First-principles data

Within SOGGA, NbSi6C3Ge4 in R3m (remark: doubtful: it includes the strain energy of another functional's geometry) is found to have a formation energy of 0.32 eV per atom.
Sn2AsP in #38 was studied in GGA-PBEsol, where its formation energy equals -0.07 eV per atom.
Within r2SCAN+SOC, RhPt8 in #139 is found to have a formation energy of 0.00 eV per atom.
Within DFT-LDA, IrSi2 in #12 (remark: doubtful: it includes the strain energy of another functional's geometry) is found to have a formation energy of -0.56 eV per atom.
GeSc2S2Te2 in Imm2 was studied in PET-MAD-S 1.6 (machine-learned potential), where its formation energy equals -1.20 eV per atom.
Within r2SCAN meta-GGA, PbSnTe2 in #25 is found to have a formation energy of -0.38 eV per atom.
Fe4Cd3Ge in #123 was studied in HSE06 hybrid DFT (remark: doubtful: it relaxed to a cell whose proportions differ from the given one's by over 8%), where its formation energy equals 0.20 eV per atom.
CdHg2ZnS4 in #156 was studied in DFT-LDA, where its formation energy equals -0.51 eV per atom.
Within r2SCAN meta-GGA, Ge3SiC2 in #8 is found to have a formation energy of 0.44 eV per atom.
Within r2SCAN meta-GGA, Ir3Al in #140 (remark: doubtful: it includes the strain energy of another functional's geometry) is found to have a formation energy of -0.42 eV per atom.
Within r2SCAN meta-GGA, Fe3Ir4Si in #139 (remark: not the ground state; doubtful: it relaxed to a cell whose proportions differ from the given one's by over 8%) is found to have a formation energy of -0.28 eV per atom.
RbBrF2 in R-3m was studied in AM05, where its formation energy equals -1.78 eV per atom.
Within MACE-MPA-0 (machine-learned potential), TaRe2Se4Te2 in #156 (remark: doubtful: it includes the strain energy of another functional's geometry) is found to have a formation energy of -0.16 eV per atom.
Within GGA-PBEsol, KTl2TaSe4 in #121 is found to have a formation energy of -0.70 eV per atom.
Within r2SCAN meta-GGA, TaW3Pt2 in #65 is found to have a formation energy of -0.18 eV per atom.
Within r2SCAN meta-GGA, HfZr3P4 in P3m1 is found to have a formation energy of -1.53 eV per atom.
Within SCAN, AgAlSiSe4 in #82 is found to have a formation energy of -0.61 eV per atom.
Within AM05, La4Zn2Al in #166 (remark: doubtful: it includes the strain energy of another functional's geometry) is found to have a formation energy of -0.17 eV per atom.
Within MACE-MPA-0 (machine-learned potential), YAl2BP4 in #44 is found to have a formation energy of -0.26 eV per atom.
Within HSE06 hybrid DFT, GaAlPAs in Pmm2 is found to have a formation energy of -0.58 eV per atom.
Na2PdNiH6 in P-3m1 was studied in RPA@r2SCAN, where its formation energy equals -0.10 eV per atom.
Within GGA-PBEsol, RhCo5Ni4 in #156 is found to have a formation energy of 0.04 eV per atom.
Zr2Sn in #62 was studied in r2SCAN meta-GGA, where its formation energy equals -0.54 eV per atom.
Within SOGGA, CrAl2 in #62 (ferromagnetic) is found to have a formation energy of -0.07 eV per atom.